Q: What does HSE06 give for a neutral Si-site vacancy (site 5 of 8) in SnGe5Si8 in Cm (28-site supercell)?
A: The calculated highest occupied to lowest unoccupied eigenvalue gap is 0.000 eV.

Task: estimate the LDA result for a neutral Cd-site vacancy (site 4 of 4) in Zn3HgCd4Se8 in P3m1 (48-site supercell).
Answer: calculated highest occupied to lowest unoccupied eigenvalue gap 0.000 eV

Q: What does rMS-RPBEl give for TaFePb2O6 in Amm2 (remark: not the ground state)?
A: The calculated highest occupied to lowest unoccupied eigenvalue gap is 0.000 eV.

Q: What does rev-vdW-DF2 give for a Se-for-P substitution in As5P in Aem2 (1-in-6 replacement)?
A: The calculated highest occupied to lowest unoccupied eigenvalue gap is 0.000 eV.

Q: What does PBEsol give for a Zr-for-Cu substitution in stannite-type SnZnCu2S4 (1-in-10 replacement)?
A: The calculated highest occupied to lowest unoccupied eigenvalue gap is 0.000 eV.

Task: estimate the HSE06 result for Ga substituting for Sn in PbSnS2 in R-3m (1 in 8).
Answer: calculated highest occupied to lowest unoccupied eigenvalue gap 0.000 eV

Q: What does LDA give for a neutral As-on-Ga antisite (site 2 of 5) in InGa5As4Sb2 in P3m1 (36-atom cell)?
A: The calculated highest occupied to lowest unoccupied eigenvalue gap is 0.000 eV.

Q: What does SCAN+rVV10 give for a Si-for-N substitution (next to 4 In) in GaIn4N5 in I-4 (1-in-15 replacement)?
A: The calculated highest occupied to lowest unoccupied eigenvalue gap is 0.000 eV.

Q: What does DSH give for As substituting for Se in YSeF in P63/mmc (1 in 8)?
A: The calculated highest occupied to lowest unoccupied eigenvalue gap is 0.000 eV.

Task: estimate the HSE06 result for a neutral Se-site vacancy (4-fold site) in SnCa2Se4 in Cmmm (28-site supercell).
Answer: calculated highest occupied to lowest unoccupied eigenvalue gap 0.907 eV

Task: estimate the BEEF-vdW result for a neutral Na interstitial in CsNa2P in Pmmn (32-atom cell).
Answer: calculated highest occupied to lowest unoccupied eigenvalue gap 0.000 eV

Q: What does PBEsol give for NiMnSm2O6 in P21/c?
A: The calculated highest occupied to lowest unoccupied eigenvalue gap is 0.000 eV.

Q: What does r2SCAN+rVV10 give for a neutral interstitial H atom in CrLaP2O8 in P-3 (36-site supercell)?
A: The calculated highest occupied to lowest unoccupied eigenvalue gap is 0.540 eV.

Task: estimate the B1WC result for a neutral Sn antisite on the Ge site in GeSi2C2Sn in P1 (24-site supercell) (remark: doubtful: the run may have ended in a false, metastable or unconverged electronic or spin state).
Answer: calculated highest occupied to lowest unoccupied eigenvalue gap 0.000 eV

Task: estimate the PBEsol result for an As-for-Te substitution (next to 2 Pb and 4 Sn) in Sn3PbTe4 in Cmmm (1-in-16 replacement).
Answer: calculated highest occupied to lowest unoccupied eigenvalue gap 0.000 eV

Task: estimate the MS0 result for Pb2SeTe in P2/m.
Answer: calculated highest occupied to lowest unoccupied eigenvalue gap 0.544 eV